First-principles data

According to DFT-PBE, WTaGeSi3 [P4mm] (+4.5% shear strain between [100] and [001]) (remark: doubtful: it includes the strain energy of another functional's geometry) has an energy relative to the unstrained structure of 18.46 meV per atom.
At the MACE-MPA-0 (machine-learned potential) level, ordered Hf0.5Ti0.5NbC2 [C2/m] (-1.5% biaxial strain in (100), no Poisson relaxation) shows an energy relative to the unstrained structure of 11.29 meV per atom and a mean in-plane stress (negative in compression) of -10.98 GPa.
According to DFT-PBEsol, ordered Cd0.5Hg0.25Zn0.25S [P3m1] (under uniaxial strain of -3% in the [11-20] direction) has an energy relative to the unstrained structure of 3.738 meV per atom and a σ (uniaxial, tension positive) of -1.615 GPa.
According to MACE-MPA-0 (machine-learned potential), ordered Ta0.5Nb0.5N [Amm2] (under uniaxial strain of +0.5% in the [100] direction) has an energy relative to the unstrained structure of 0.355 meV per atom and a σ (uniaxial, tension positive) of 2.119 GPa.
At the PET-OMAD-S (machine-learned potential) level, InSb [Immm] (-0.5% (100) biaxial strain) shows an energy relative to the unstrained structure of 0.380 meV per atom and a mean in-plane stress (negative in compression) of -0.460 GPa.
At the PET-OMAD-S (machine-learned potential) level, VSi5C6 [P-4m2] (under uniaxial strain of +2.25% in the [001] direction, other dimensions fixed) shows an energy relative to the unstrained structure of 5.870 meV per atom and a σ (uniaxial, tension positive) of 7.824 GPa.
At the rigid-ion Morse (force field) level, Ruddlesden-Popper Sr2ZrO4 [I4/mmm] (+2.4% biaxial strain in the (001) plane, other dimensions held) shows an energy relative to the unstrained structure of 17.40 meV per atom and a mean in-plane stress (negative in compression) of 6.811 GPa.
According to LDA+U, SnTiBa2O6 [P4/mmm] (under uniaxial strain of +2.4% in the [001] direction, other dimensions fixed) has an energy relative to the unstrained structure of 7.039 meV per atom and a σ (uniaxial, tension positive) of 6.955 GPa.
According to PET-MAD-S 1.6 (machine-learned potential), GeSi2 [P-3m1] (under uniaxial strain of -1.2% in the [1-100] direction) has an energy relative to the unstrained structure of 1.206 meV per atom and a σ (uniaxial, tension positive) of -1.573 GPa.
According to GFN1-xTB (tight binding), zinc blende InP (under uniaxial strain of -2.25% in the [110] direction) has an energy relative to the unstrained structure of 3.086 meV per atom and a σ (uniaxial, tension positive) of -1.653 GPa.
At the DFT-r2SCAN level, zinc-blende AlP [F-43m] (+1.6% uniaxial strain along [110], other dimensions held) shows an energy relative to the unstrained structure of 2.713 meV per atom and a σ (uniaxial, tension positive) of 2.614 GPa.
At the PET-OMat-S (machine-learned potential) level, W3TaTi2 [P3m1] (-0.8% (0001) biaxial strain) shows an energy relative to the unstrained structure of 1.455 meV per atom and a mean in-plane stress (negative in compression) of -1.820 GPa.
According to DFT-PBEsol, AlGa2P2N [P3m1] (-1.5% (11-20) biaxial strain) has an energy relative to the unstrained structure of 4.894 meV per atom and a mean in-plane stress (negative in compression) of -3.105 GPa.
According to DFT (LDA), TlSe-type In0.5Ga0.5Se (-3% (100) biaxial strain) has an energy relative to the unstrained structure of 11.97 meV per atom and a mean in-plane stress (negative in compression) of -2.803 GPa.
At the PET-OMat-S+D3(BJ) (machine-learned potential) level, 1T-SnSe2 [P-3m1] (+2% biaxial strain in (0001), no Poisson relaxation) shows an energy relative to the unstrained structure of 8.069 meV per atom and a mean in-plane stress (negative in compression) of 2.375 GPa.
At the PBE+D3(BJ) level, ordered Ga0.5Al0.5P [P-4m2] (under uniaxial strain of +1.5% in the [100] direction, other dimensions fixed) shows an energy relative to the unstrained structure of 2.212 meV per atom and a σ (uniaxial, tension positive) of 2.303 GPa.
At the rigid-ion Morse (force field) level, SnSi3O8 [P2/m] (+1.6% biaxial strain in the (001) plane) shows an energy relative to the unstrained structure of 6.480 meV per atom and a mean in-plane stress (negative in compression) of 6.941 GPa.
At the PET-OMat-S (machine-learned potential) level, PdPtGeSi [P2_1/m] (+1% (001) biaxial strain) shows an energy relative to the unstrained structure of 1.879 meV per atom and a mean in-plane stress (negative in compression) of 1.867 GPa.
At the SevenNet-l3i5 (machine-learned potential) level, Mo2WZrN4 [P-3m1] (-1.5% biaxial strain in (11-20), no Poisson relaxation) shows an energy relative to the unstrained structure of 14.06 meV per atom and a mean in-plane stress (negative in compression) of -13.87 GPa.
At the SevenNet-0+D3(BJ) (machine-learned potential) level, ordered GaAs0.5Sb0.5 [Pmc2_1] (under uniaxial strain of +2% in the [100] direction, other dimensions fixed) shows an energy relative to the unstrained structure of 2.333 meV per atom and a σ (uniaxial, tension positive) of 1.431 GPa.
At the vdW-DF-cx level, In3AlP4 [Cm] (-2.4% uniaxial strain along [001], other dimensions held) shows an energy relative to the unstrained structure of 5.410 meV per atom and a σ (uniaxial, tension positive) of -2.964 GPa.
At the WC level, SnF2 [P4_12_12] (under uniaxial strain of +1.6% in the [100] direction) (remark: doubtful: it includes the strain energy of another functional's geometry) shows an energy relative to the unstrained structure of 2.279 meV per atom.
At the DFT-PBEsol level, GaLaSrO4 [I4mm] (under uniaxial strain of -1% in the [110] direction) shows an energy relative to the unstrained structure of 0.834 meV per atom and a σ (uniaxial, tension positive) of -1.893 GPa.
According to PET-MAD-S 1.6 (machine-learned potential), spinel Ga2CdO4 [Fd-3m] (under uniaxial strain of +1% in the [110] direction) has an energy relative to the unstrained structure of 0.494 meV per atom and a σ (uniaxial, tension positive) of 1.454 GPa.
At the PET-OMAD-S (machine-learned potential) level, ordered Sn0.5Si1.5GeC [Pm] ([001], [010] shear strain component = +3%) shows an energy relative to the unstrained structure of 1.609 meV per atom and a τ_shear of 0.766 GPa.
At the MACE-MPA-0 (machine-learned potential) level, Cd2SSe [P3m1] (-4.5% biaxial strain in the (0001) plane) shows an energy relative to the unstrained structure of 28.71 meV per atom and a mean in-plane stress (negative in compression) of -3.755 GPa.
At the PBE+D3(BJ) level, ZnSnN2 [R3m] (+2.25% biaxial strain in the (11-20) plane) shows an energy relative to the unstrained structure of 10.51 meV per atom and a mean in-plane stress (negative in compression) of 5.253 GPa.
At the PET-MAD-S 1.6 (machine-learned potential) level, Fe2BaPAs [I4mm] (+1.5% (110) biaxial strain) shows an energy relative to the unstrained structure of 4.278 meV per atom and a mean in-plane stress (negative in compression) of 2.452 GPa.
According to DFT-PBEsol, ScIn2N3 [Cmc21] (-0.5% uniaxial strain along [001]) has an energy relative to the unstrained structure of 0.114 meV per atom and a σ (uniaxial, tension positive) of -0.491 GPa.
According to SevenNet-l3i5+D3(BJ) (machine-learned potential), ordered In0.25Ga0.75Se [P3m1] (-0.5% (0001) biaxial strain) has an energy relative to the unstrained structure of 0.411 meV per atom and a mean in-plane stress (negative in compression) of -0.517 GPa.
According to PET-MAD-S 1.6 (machine-learned potential), Sc4In3YN8 [Pm] (+0.8% biaxial strain in the (001) plane) has an energy relative to the unstrained structure of 2.044 meV per atom and a mean in-plane stress (negative in compression) of 3.313 GPa.
At the PET-OMAD-S (machine-learned potential) level, SnZnTa2 [Pmmm] (-0.8% (001) biaxial strain) shows an energy relative to the unstrained structure of 1.951 meV per atom and a mean in-plane stress (negative in compression) of -2.316 GPa.